First-principles data

optB88-vdW//rev-vdW-DF2 predicts that HCO adsorbed on N(CH3)2-precovered Mo(110) with 2.7 N(CH3)2 per nm² (simulation cell of 1.12 nm² in the surface plane) (remark: the same calculation in rev-vdW-DF2 missed its lab check on clean surfaces) has a ΔEf (vs. CH4(g), H2O(g), H2(g)) of 0.10 eV and a ΔΔE_ads vs. clean surface (positive = weaker binding) of -0.06 eV.